According to r2SCAN+rVV10, monoclinic (P21/c) HfO2 with Ta on 12.5% of the cation sites and N on 6.25% of the anion sites (stress-free, one quasi-random Hf28Ta4O60N4 cell) has a Ta effective coordination number of 6.6, an average length of bonds to Ta of 2.069 Å, a Hf effective coordination number of 6.7, an average length of bonds to Hf of 2.126 Å, an O effective coordination number of 3.4 and an average length of bonds to O of 2.120 Å.
At the r2SCAN+rVV10 level, polar Pca2₁ HfO₂ with cation-site Ta and anion-site N fractions of 6.25% and 3.12% respectively (stress-free, one quasi-random Hf30Ta2O62N2 cell) shows a Ta effective coordination number of 6.5, an average length of bonds to Ta of 2.057 Å, a Hf effective coordination number of 6.8, an average length of bonds to Hf of 2.132 Å, an O effective coordination number of 3.4 and an average length of bonds to O of 2.127 Å.
At the r2SCAN+rVV10 level, antipolar Hf₀.₅Zr₀.₅O₂ (orthorhombic, Pbca, No. 61) with site occupancies of 6.25% Ta (cation) and 3.12% N (anion) (stress-free, one quasi-random Hf15Zr15Ta2O62N2 cell) shows a Ta effective coordination number of 6.8, an average length of bonds to Ta of 2.066 Å, a Hf effective coordination number of 6.8, an average length of bonds to Hf of 2.135 Å, a Zr effective coordination number of 6.8 and an average length of bonds to Zr of 2.151 Å.